| Crystal | Symmetry | Functional | Result |
|---|---|---|---|
| Nb$_4$Ta$_3$N$_7$ | I4/mmm | DFT (PBEsol) | single-crystal elastic constant C33 598.5 GPa; single-crystal elastic constant C44 73.64 GPa; Hill-averaged Poisson ratio 0.337 |
| TaZr$_2$Ge$_2$ | P4/mbm | r2SCAN meta-GGA | single-crystal elastic constant C33 232.3 GPa; single-crystal elastic constant C44 116.9 GPa; Hill-averaged Poisson ratio 0.235; isotropic aggregate V$_P$ 5.614 km s⁻¹; isotropic aggregate V$_S$ 3.303 km s⁻¹; θ$_D$ from the mean sound velocity 413.0 K |